Computed values

When the reaction Hf(NMe2)4 → C8H23HfN4* + H* (by C-H scission; Hf(NMe2)4 = tetrakis(dimethylamido)hafnium) at a full inhibitor layer of butanethiol (bound by BuSH → C4H9S* + H*; 4.4 per nm²) on NiSi(010) (bare, space group Pnma, shortest axis b) (1.13 nm² cell) is calculated with rev-vdW-DF2//r2SCAN+rVV10 (remark: not checked against measurements; a product has no bond to the surface, and might desorb; the slab has a lower form), the reaction energy before product desorption, relative to the separated reactants is 1.10 eV.
We ran transition-state theory on HSE06-D3(BJ)//r2SCAN+rVV10 on tetrakis(dimethylamido)hafnium adsorbed on a full inhibitor layer of phenylphosphonic acid (bound by PhPO3H2 + OH* → PC6H5O3* + H* + H2O; 3.3 per nm²) on non-crystalline HfO₂ with 6.7 surface OH groups per square nanometer (1.19 nm² cell) (remark: not checked against measurements; one patch of a glass that a learned potential made; with estimated vibrations) and found that its Ea(molecular desorption, 250 °C) in the Arrhenius rate law is 0.94 eV, its log10 of the rate coefficient for molecular desorption in s⁻¹ at 150 °C is 7.8, its log10 of the rate coefficient for molecular desorption in s⁻¹ at 250 °C is 10.0 and its log10 of the rate coefficient for molecular desorption in s⁻¹ at 350 °C is 11.4.
When the reaction [C4H9S]* + NiCp2 → C5H5* + [C4H9S]Ni(C5H5) (NiCp2 = bis(cyclopentadienyl)nickel) at a full inhibitor layer of butanethiol (bound by BuSH → C4H9S* + ½ H2; 5.6 per nm²), less one molecule per cell, on bare TiN(100) (1.78 nm² cell) is calculated with rev-vdW-DF2//r2SCAN+rVV10 (remark: not checked against measurements; from a constrained structure, not a true saddle; the reference layer relaxed to a lower form), the TS energy relative to separated reactants is 3.90 eV and the activation energy Ea referenced to the adsorbed state is 4.32 eV.
We ran r2SCAN+rVV10 on the reaction AlCl3 → AlCl2* + Cl* at a full inhibitor layer of (dimethylamino)trimethylsilane (bound by SiMe3(NMe2) → SiC5H14N* + ½ H2; 2.0 per nm²) on bare molybdenum(110) (1.54 nm² cell) (remark: not checked against measurements; a higher saddle may lie on the way; the inhibitors move aside, over an unknown barrier) and found that its TS energy relative to separated reactants is -2.40 eV and its ΔETS, inhibited minus uninhibited surface, each at its best site is 0.30 eV.